Computed values

Ti2AuCu (space group P4mm), (110) surface, 6.8 Å film | PET-OMAD-S (machine-learned potential) | surface formation energy 1.77 J/m^2
zirconium titanium tin sulfide ZrTiSn2S8 (space group P2), isolated sheet, number of layers: 2 | LDA | cleavage energy Ecl 0.24 J/m^2
Pb4Se3Te (space group Pm-3m), V(Te)^{0}, 32 atoms/cell | PBEsol | mean outward relaxation of the nearest neighbours around the defect -0.162 Å | greatest distance moved by any host atom 0.162 Å
manganese iron cobalt boride MnFeCo2B2 (space group Fmm2) | PET-OMat-S (machine-learned potential) | average volume per atom 8.8 Å³ per atom
indium gallium nitride InGaN2 (space group Pmn21), (100) slab, film 10.2 angstroms in thickness | SCAN | EA 4.69 eV
C2GeSn, V(C)^{0} (next to 2 Ge and 1 Sn) in a sheet, 32-atom cell, chemical potentials of the pure elements | PBEsol | energy of formation 0.29 eV
AsC11Si6Ti6 (space group Cm), dopants far apart | PBEsol | defect–defect interaction energy (negative if attractive) -1.091 eV
MgSnGe2O4 (space group Amm2) | rVV10 | D_calc 4.402 g/cm3 | mean distance to the closest neighbouring atom 2.040 Å | unit cell dimension a 3.980 Å | unit-cell edge length b 7.191 Å | lattice constant c 9.284 Å | average nearest-neighbor distance around Sn (CN = 4) 2.221 Å
scandium indium nitride Sc3In2N5 (space group C2/m) | B3LYP | computed band gap Eg 2.97 eV
CaH2O2 (space group P-3m1) | GLLB-SC | electron effective mass 0.56 m_e
lead tin selenide Pb4SnSe5 (space group R-3m), (11-20) slab, film 4.4 angstroms in thickness | LDA | E_vac − E_VBM 4.97 eV
2H-copper indium oxide, V(In)^{0}, 32-atom cell, chemical potentials of the pure elements | SevenNet-0 (machine-learned potential) | energy of formation 5.67 eV
Zr2Fe intermetallic (space group I4/mcm), (101) slab, film 6.3 angstroms in thickness | PBEsol | work function 3.86 eV
titanium palladium germanide TiPdGe (space group P-62m), (10-10) slab, film 7.6 angstroms in thickness | r²SCAN | surface formation energy 1.72 J/m^2
hafnium titanate (HfTiO4) (space group I-4m2) | PET-MAD-S 1.6 (machine-learned potential) | average volume per atom 12.7 Å³ per atom
HfTaSi (space group Ima2), (010) surface, 6.3 Å film | r²SCAN | N(E) within ~0.2 eV of EF 0.878 states/eV per atom
MnAlO2Cl2 (space group Pmm2) | rVV10 | net spin moment 0.67 μB per atom
chalcopyrite copper aluminum disulfide (space group I-42d), Ga(Al), 1 in every 8 substituted | B3LYP | computed maximum bandgap in the neighbourhood of the Fermi energy 3.113 eV | computed energy gap between occupied and unoccupied states 3.113 eV [experimental value: undoped CuAlS2 (chalcopyrite, I-42d): band gap 3.49 eV (300 K, direct, electroreflectance)]
zinc zirconium titanium oxide Zn2ZrTiO6 (space group C2/m) | PBEsol | enthalpy of formation -2.52 eV atom⁻¹
yttrium indium oxide (YInO3) (space group Pm) | LDA (remark: doubtful: it includes the strain energy of another functional's geometry) | mixing enthalpy with respect to P21/m Y2O3 and P21/m In2O3 25.55 meV per atom
BiNaSSe (space group R3m) | PBEsol | computed maximum bandgap in the neighbourhood of the Fermi energy 1.252 eV | computed energy gap between occupied and unoccupied states 1.252 eV
Ni2In3 intermetallic (space group P-3m1), (10-10) slab, film 7.5 angstroms in thickness | PBE (remark: doubtful: it includes the strain energy of another functional's geometry) | surface formation energy 1.14 J/m^2
InAlPAs (space group P3m1), (11-20) surface, 6.2 Å film | PBE | mean distance to the closest neighbouring atom 2.447 Å | extent of the slab's atomic coordinates along the surface normal 4.841 Å | smallest interatomic separation 2.341 Å
TiTaNbSi6 (space group P2) | r²SCAN | N(E) within ~0.4 eV of EF 0.252 states/eV per atom